Computed values

With optB88-vdW, we obtain for FeIr2Al3 (P4/mmm) (remark: doubtful: it includes the strain energy of another functional's geometry) a formation energy from the elements of -0.8 eV/atom.

With r2SCAN, we obtain for Rh3NiAl4 (P4/mmm) a formation energy from the elements of -1.0 eV/atom.

Calculations on PbZrPI (R3m) with MACE-MPA-0 (machine-learned potential) (remark: doubtful: it relaxed to a cell whose proportions differ from the given one's by over 8%) yield a formation energy from the elements of -0.6 eV/atom.

With HSE06, we obtain for CoRhAs2 (Pmn21) a formation energy from the elements of -0.4 eV/atom.

Calculations on RuAu3Al4 (P4/mmm) with PBEsol yield a formation energy from the elements of -0.4 eV/atom.

With PBEsol, we obtain for LaSiTe3 (P-31m) (remark: doubtful: it includes the strain energy of another functional's geometry) a formation energy from the elements of -0.7 eV/atom.

Calculations on FeCo2Ni9 (P4/mmm) with optPBE-vdW yield a formation energy from the elements of 0.0 eV/atom.

With HSE06, we obtain for CsPbCoH6 (Cm) (remark: doubtful: it includes the strain energy of another functional's geometry) a formation energy from the elements of 0.0 eV/atom.

Calculations on Sc2SeO5 (Aem2) with r2SCAN+D3(BJ) yield a formation energy from the elements of -2.7 eV/atom.

With r2SCAN, we obtain for BaSn (P4/mmm) a formation energy from the elements of -0.7 eV/atom.

With TPSS, we obtain for ordered GaP0.5As0.5 (P-3m1) (remark: doubtful: it includes the strain energy of another functional's geometry) a formation energy from the elements of 0.0 eV/atom.

With BLYP+D3(BJ), we obtain for C16H48Ge4Al2P2 (P-1) (remark: doubtful: it includes the strain energy of another functional's geometry) a formation energy from the elements of -0.2 eV/atom.

With PBEsol, we obtain for Ba3Co2O6 (I4/mmm) a formation energy from the elements of -2.0 eV/atom.

With r2SCAN-L, we obtain for Ca5Al4Sn (P4/mmm) (remark: doubtful: it includes the strain energy of another functional's geometry) a formation energy from the elements of -0.3 eV/atom.

Calculations on Y6AgIn5 (Cmmm) with PBEsol yield a formation energy from the elements of -0.5 eV/atom.

With MS-B86bl, we obtain for Hf3IrPdIn3 (P-6) (remark: doubtful: it includes the strain energy of another functional's geometry) a formation energy from the elements of -0.6 eV/atom.